DFT results

monoclinic InSe in C2/m
functional: r²SCAN+rVV10
V_zz at the In nucleus: -14.8 ×10²¹ V/m²
EFG asymmetry (In): 0.29
unsigned quadrupole coupling constant (QCC) of In: 277 MHz
highest zero-field quadrupole resonance frequency of the In nuclei: 45.8 MHz
V_zz at the Se nucleus: -6.78 ×10²¹ V/m²
EFG asymmetry (Se): 0.39

SrZn5 in P6/mmm
functional: r²SCAN
V_zz at the Sr nucleus: 1.31 ×10²¹ V/m²
EFG asymmetry (Sr): 0.00
unsigned quadrupole coupling constant (QCC) of Sr: 9.68 MHz
highest zero-field quadrupole resonance frequency of the Sr nuclei: 1.61 MHz

La4Mn3RuSi4 in P-4m2
functional: r²SCAN
V_zz at the Ru nucleus: -0.43 ×10²¹ V/m²
EFG asymmetry (Ru): 0.00
unsigned quadrupole coupling constant (QCC) of Ru: 4.76 MHz
highest zero-field quadrupole resonance frequency of the Ru nuclei: 1.43 MHz

C2H6KO10P2V2 in P-1
functional: r²SCAN+U+rVV10
V_zz at the K nucleus: -0.91 ×10²¹ V/m²
EFG asymmetry (K): 0.85
unsigned quadrupole coupling constant (QCC) of K: 1.33 MHz
highest zero-field quadrupole resonance frequency of the K nuclei: 0.740 MHz

SrIr2SiAs in I4mm
functional: r²SCAN
V_zz at the Sr nucleus: -3.30 ×10²¹ V/m²
EFG asymmetry (Sr): 0.00
unsigned quadrupole coupling constant (QCC) of Sr: 24.3 MHz
highest zero-field quadrupole resonance frequency of the Sr nuclei: 4.06 MHz
V_zz at the Si nucleus: 3.61 ×10²¹ V/m²
EFG asymmetry (Si): 0.00

Y4Bi2PSe in P2/m
functional: r²SCAN+rVV10
V_zz at the P nucleus: -0.90 ×10²¹ V/m²
EFG asymmetry (P): 0.33
V_zz at the Se nucleus: -3.45 ×10²¹ V/m²
EFG asymmetry (Se): 0.21

Ta5Mn6Al in Immm
functional: r²SCAN
V_zz at the Al nucleus: 0.30 ×10²¹ V/m²
EFG asymmetry (Al): 0.09
unsigned quadrupole coupling constant (QCC) of Al: 1.05 MHz
highest zero-field quadrupole resonance frequency of the Al nuclei: 0.314 MHz

HgZnF5 in C2/c
functional: r²SCAN
V_zz at the Zn nucleus: 4.94 ×10²¹ V/m²
EFG asymmetry (Zn): 0.23
unsigned quadrupole coupling constant (QCC) of Zn: 14.6 MHz
highest zero-field quadrupole resonance frequency of the Zn nuclei: 4.33 MHz